Computed values

HNiOF (R3m), neutral Ni vacancy, 28-atom cell | LDA+U | total spin moment per cell: 14 μB | highest spin moment of any atom: 1.863 μB
hexagonal BaTiO3 (P6_3/mmc, #194), substitutional vanadium on the Ti site (site 1 of 2), 1 in 6 | HSE06 | total spin moment per cell: 1 μB | highest spin moment of any atom: 0.858 μB
BPSe4 (I-4, #82), neutral P self-interstitial (P_i), 30-atom cell | PBEsol (remark: doubtful) | total spin moment per cell: 0.327 μB | highest spin moment of any atom: 0.056 μB
MgZn2S3 (P31m), As substituting for S (next to 4 Zn), 1 in 18 | LDA (remark: doubtful: the moment doesn't fit the electron count, so bands are partly filled on this k-mesh) | total spin moment per cell: 0.592 μB | highest spin moment of any atom: 0.239 μB
ordered In0.6Al0.4As0.4Sb0.6 (R3m, #160), substitutional Sn on the Sb site (SnSb) (site 1 of 3), 16.7% Sn | LDA (remark: doubtful) | total spin moment per cell: 0.254 μB | highest spin moment of any atom: 0.131 μB
beta-Cu3V2O8, substitutional Fe on the Cu site (Fe_Cu) (site 2 of 2), 1 in 6 | r²SCAN+rVV10 (remark: not the ground state) | total spin moment per cell: 9 μB | highest spin moment of any atom: 3.891 μB
FrK2As (Fm-3m, #225), substitutional Si on the As site (SiAs), 1 in 8 | r2SCAN | total spin moment per cell: 1 μB
ZnTe (F-43m), Sn substituting for Te, 1 in 16 | LDA (remark: doubtful) | total spin moment per cell: 0.001 μB | highest spin moment of any atom: 0.000 μB
CuInGeO4 (Cc), Cr substituting for Ge, 1 in 4 | MGGAC | total spin moment per cell: 1.996 μB
KH3Cu2P2O8F2 (C2/m), neutral H vacancy (1-fold site), 36-atom cell | SCAN+rVV10 (remark: doubtful: the moment doesn't fit the electron count, so bands are partly filled on this k-mesh) | total spin moment per cell: 3.5 μB | highest spin moment of any atom: 0.789 μB
AgGeAsO5 (C2/c, #15), neutral vacant As site (VAs), 32-atom cell | PBEsol (remark: doubtful: the cell isn't fully relaxed) | total spin moment per cell: 0.842 μB | highest spin moment of any atom: 0.196 μB
ordered Ga0.5Al0.5BN2 (P3m1, #156), substitutional Pb on the Ga site (PbGa) (site 2 of 2), 25% Pb | r2SCAN (remark: doubtful) | total spin moment per cell: 0.416 μB | highest spin moment of any atom: 0.122 μB
KLa2TaO6 (R3, #146), substitutional W on the Ta site (WTa), 1 in 4 | optB88-vdW | total spin moment per cell: 1 μB | highest spin moment of any atom: 0.535 μB
CaBi2S4, neutral vacant Bi site (VBi) in a sheet, 28-atom cell | r²SCAN+D3(BJ)-ATM | total spin moment per cell: 1 μB | highest spin moment of any atom: 0.304 μB
Ba2ScAsO6 (Fm-3m, #225), substitutional Sn on the As site (SnAs), 1 in 4 | r2SCAN (remark: doubtful) | total spin moment per cell: 0.327 μB | highest spin moment of any atom: 0.030 μB
Ba3Ti2MnO9 (P-3m1, #164), neutral vacant O site (VO) (next to 1 Mn and 1 Ti), 30-atom cell | r²SCAN+rVV10 | total spin moment per cell: 8 μB | highest spin moment of any atom: 3.319 μB